Simulation summary

Task: estimate the DFT-PBE result for In2AsSb (space group R-3m) (-1% biaxial strain in the (10-10) plane).
Answer: c 21.32 Å, ρ 6.761 g/cm3, avg. NN distance rNN 2.916 Å, minimum first-shell coordination distance d_min of In 2.861 Å, first-shell In bond distance (max.) 3.085 Å and perpendicular strain ε⊥ along the (101̄0) normal 1.120 %

As measured, AgInSe2 (α-NaFeO2 type, R-3m) has a = 3.947, c = 19.884 Å (300 K, high-pressure phase, metastable at 1 bar). As measured, unstrained AgInSe2 (chalcopyrite, I-42d) has a density of 5.81 g/cm³ (X-ray).
Q: What does DFT-PBEsol give for AgInSe2 (space group R-3m) (+2.4% uniaxial strain along [1-100])?
A: The c is 19.18 Å, the ρ is 7.237 g/cm3, the avg. NN distance rNN is 2.780 Å, the minimum first-shell coordination distance d_min of In is 2.789 Å, the first-shell In bond distance (max.) is 2.822 Å and the average transverse strain is -0.828 %.

Task: estimate the rev-vdW-DF2 result for BAs (space group P-6m2) (remark: doubtful).
Answer: c 7.374 Å

Task: estimate the DFT-PBE result for Si₂CGe (space group P3m1) (+1% biaxial strain parallel to (101̄0)).
Answer: c 6.040 Å, ρ 3.720 g/cm3, avg. NN distance rNN 2.056 Å, minimum first-shell coordination distance d_min of Si 1.933 Å, first-shell Si bond distance (max.) 2.079 Å and perpendicular strain ε⊥ along the (101̄0) normal -0.959 %

Task: estimate the DFT-PBE result for Ta2O5 (space group Pmmn) (+1.5% uniaxial strain along [010]) (remark: doubtful: the cell may not be fully relaxed).
Answer: c 3.891 Å, avg. NN distance rNN 1.950 Å, minimum first-shell coordination distance d_min of Ta 1.925 Å and average transverse strain -0.535 %

Q: What does DFT-PBE give for lead iron tantalate (space group P4/mmm) (-1% biaxial strain parallel to (100))?
A: The c is 8.165 Å, the ρ is 9.590 g/cm3, the avg. NN distance rNN is 2.120 Å, the minimum first-shell coordination distance d_min of O is 1.974 Å, the first-shell O bond distance (max.) is 2.092 Å and the perpendicular strain ε⊥ along the (100) normal is 0.668 %.

Q: What does DFT-r2SCAN give for Pb3ZrTi2O9 (space group Pmm2) (+2% biaxial strain in the (100) plane) (remark: doubtful)?
A: The c is 4.408 Å.

Task: estimate the DFT-PBEsol result for AgAsO₂ (space group P4mm) (at 1.5 GPa) (remark: doubtful).
Answer: c 3.857 Å

Task: estimate the DFT-PBEsol result for GeSi5N8 (space group I-4) (-2% uniaxial strain along [110]).
Answer: c 6.631 Å, ρ 3.938 g/cm3, avg. NN distance rNN 1.743 Å, minimum first-shell coordination distance d_min of Ge 1.827 Å, first-shell Ge bond distance (max.) 1.833 Å and average transverse strain 0.538 %

Task: estimate the DFT-PBEsol result for Na₂MnNiO₄ (space group I4̄m2) (-2.4% biaxial strain parallel to (100)).
Answer: c 8.317 Å, ρ 4.901 g/cm3, avg. NN distance rNN 1.908 Å, minimum first-shell coordination distance d_min of Ni 1.843 Å, first-shell Ni bond distance (max.) 1.861 Å and perpendicular strain ε⊥ along the (100) normal 1.568 %

Q: What does DFT-PBEsol give for lutetium tantalate (space group P4̄m2) (at 3 GPa) (remark: doubtful)?
A: The c is 5.189 Å, the avg. NN distance rNN is 2.065 Å and the first-shell O bond distance (max.) is 2.522 Å.

Task: estimate the DFT-PBE result for InGaPAs (space group R3m) (-1.5% axial strain in the [112̄0] direction).
Answer: c 20.33 Å, ρ 4.843 g/cm3, avg. NN distance rNN 2.454 Å, minimum first-shell coordination distance d_min of In 2.545 Å, first-shell In bond distance (max.) 2.670 Å and average transverse strain 0.359 %